{"formula": "Pd3K2Te4", "sg": "Fmmm", "case": "(001) facet, slab thickness = 20.2 Å", "xc": "DFT-r2SCAN", "E_vac − E_VBM [eV]": 3.68}
{"formula": "AuK5Cl4", "sg": "C2/m", "case": "(010) facet, slab thickness = 8.9 Å", "xc": "HISS+SOC", "E_vac − E_VBM [eV]": 5.19}
{"formula": "SbS2", "case": "S-site Te (next to 1 Sb) in a sheet, sublattice concentration 1/20", "xc": "DFT-PBEsol", "remark": "doubtful", "E_vac − E_VBM [eV]": 4.73}
{"formula": "Al4PAsSb2", "sg": "P3m1", "case": "(11-20) facet, slab thickness = 10.3 Å", "xc": "EV93", "E_vac − E_VBM [eV]": 4.68}
{"formula": "PbB2Se4", "sg": "I422", "case": "(100) facet, slab thickness = 11.1 Å", "xc": "DFT-PBEsol", "E_vac − E_VBM [eV]": 5.46}
{"formula": "HgZnS2", "sg": "Pna21", "case": "(010) surface, 4.0 Å film", "xc": "DFT (LDA)", "E_vac − E_VBM [eV]": 6.23}
{"formula": "K3NiO2", "sg": "P42/mnm", "case": "(100) surface, 12.0 Å film", "xc": "DFT-r2SCAN", "E_vac − E_VBM [eV]": 1.95}
{"formula": "InCuSTe", "sg": "Cc", "case": "(010) facet, slab thickness = 4.1 Å", "xc": "DFT-r2SCAN", "E_vac − E_VBM [eV]": 5.28}
{"formula": "RbPO3", "sg": "P21/c", "case": "(100) facet, slab thickness = 11.9 Å", "xc": "DFT-PBEsol", "E_vac − E_VBM [eV]": 6.27}
{"formula": "CaKBrI2", "sg": "P21/m", "case": "(010) facet, slab thickness = 4.6 Å", "xc": "DFT-PBEsol", "E_vac − E_VBM [eV]": 6.54}
{"formula": "P2WO8", "sg": "P-3m1", "case": "sheet, 1 layer", "xc": "DFT-r2SCAN", "E_vac − E_VBM [eV]": 10.07}
{"formula": "Ag2GeSSe2", "sg": "Cmc21", "case": "(100) facet, slab thickness = 18.2 Å", "xc": "DFT-PBEsol", "E_vac − E_VBM [eV]": 5.31}
{"formula": "Mn2SnF6", "sg": "P-31m", "case": "(11-20) surface, 5.5 Å film", "xc": "DFT-r2SCAN", "E_vac − E_VBM [eV]": 5.57}
{"formula": "Ga4In2Te3S3", "sg": "Cm", "case": "two-dimensional structure, 1 ML", "xc": "vdW-DF-cx", "remark": "doubtful", "E_vac − E_VBM [eV]": 5.43}
{"formula": "ordered CdS0.4Se0.6", "sg": "I-4m2", "case": "(100) facet, slab thickness = 4.2 Å", "xc": "r2SCAN+D3(BJ)", "E_vac − E_VBM [eV]": 5.95}
{"formula": "HfLa2MgO6", "sg": "R-3", "case": "(11-20) facet, slab thickness = 11.4 Å", "xc": "BEEF-vdW", "E_vac − E_VBM [eV]": 6.11}